First-principles data

With DFT (PBE), we obtain for the (0 1 0) facet of W2GeSi3 [Amm2] (6.9 Å thick) a vacuum work function of 4.36 eV.

Calculations on the (1 0 0) facet of NiPtGeSi [Pmn2_1] (3.6 Å thick) with DFT (PBEsol) yield a vacuum work function of 4.87 eV.

In the lab, VO2 (P21/c) shows a work function of 4.81 eV. Calculations on the (1 0 0) facet of rutile vanadium dioxide [P4_2/mnm] (11.5 Å thick) with DFT (PBE) yield a vacuum work function of 5.78 eV.

Calculations on a thin film exposing the (101) face of CaCo2As2 (~11 Å thick, indexed on the ordered crystal's axes, outermost As replaced by P) with DFT (PBE) (remark: doubtful) yield a vacuum work function of 4.55 eV.

Calculations on a 2D sheet of SnWS4 with DFT (PBE) yield a vacuum work function of 5.89 eV.

With DFT (PBEsol), we obtain for the (0 1 0) facet of Fe4Ni [Fmmm] (4.0 Å thick) a vacuum work function of 4.54 eV.

Calculations on the (1 1 0) facet of vaesite (nickel disulfide) (7.8 Å thick) with DFT (PBEsol) yield a vacuum work function of 5.16 eV.

Calculations on the (11-20) facet of CSi3 [R3m] (9.9 Å thick) with DFT (PBEsol) yield a vacuum work function of 4.75 eV.